Calculated properties

Heusler Co₂TiSi was studied in DFT-r2SCAN, where its density of electronic states g(E) within roughly 0.2 eV on either side of the Fermi level equals 0.213 states/eV per atom, its avg. Fermi velocity vF equals 4.152 10⁵ m/s, its spin polarisation near the Fermi level equals 100 % and its highest spin moment of any atom equals 1.164 μ_B.

Within DFT (LDA), NiScGe (#186) (lattice fixed to that of ScNiSn) is found to have a density of electronic states g(E) within roughly 0.2 eV on either side of the Fermi level of 0.815 states/eV per atom.

Within SCAN+rVV10, TiHf₂SSe₅ (#8) (at p = 6 GPa) is found to have a density of electronic states g(E) within roughly 0.2 eV on either side of the Fermi level of 0.109 states/eV per atom.

Within SCAN, In₅RuLa (#123) is found to have a density of electronic states g(E) within roughly 0.2 eV on either side of the Fermi level of 0.391 states/eV per atom.

V₂CSn MAX phase was studied in rVV10, where its density of electronic states g(E) within roughly 0.2 eV on either side of the Fermi level equals 0.754 states/eV per atom.

L11 PtCu (R-3m) was studied in MS1, where its density of electronic states g(E) within roughly 0.2 eV on either side of the Fermi level equals 0.429 states/eV per atom and its avg. Fermi velocity vF equals 7.349 10⁵ m/s.

ZrHf₃ (#65) was studied in DFT-PBEsol, where its density of electronic states g(E) within roughly 0.2 eV on either side of the Fermi level equals 1.438 states/eV per atom, its avg. Fermi velocity vF equals 4.460 10⁵ m/s, its polycrystalline shear modulus in the Voigt-Reuss-Hill approximation equals 42.16 GPa, its polycrystalline Young's modulus (Hill) equals 111.6 GPa, its directionally averaged bare plasma frequency equals 6.460 eV and its ρ0λ averaged over transport directions equals 6.030 10⁻¹⁶ Ω m².

ScZrLiZn (P4mm) was studied in PBEsol+SOC, where its density of electronic states g(E) within roughly 0.2 eV on either side of the Fermi level equals 1.098 states/eV per atom.

Within LDA (VWN), GaPd₃Mg₂ (#164) (lattice fixed to that of Mg₂Pd₃Sn) is found to have a density of electronic states g(E) within roughly 0.2 eV on either side of the Fermi level of 0.418 states/eV per atom.

Ga₂TaTi₃N₂ (#156) was studied in SG4, where its density of electronic states g(E) within roughly 0.2 eV on either side of the Fermi level equals 0.459 states/eV per atom.

Within PBEsol+SOC, Ru₄TaCN₄ (#156) is found to have a density of electronic states g(E) within roughly 0.2 eV on either side of the Fermi level of 0.808 states/eV per atom.

TiCr2Mn (F-43m) was studied in LAK, where its density of electronic states g(E) within roughly 0.2 eV on either side of the Fermi level equals 0.771 states/eV per atom and its avg. Fermi velocity vF equals 3.590 10⁵ m/s.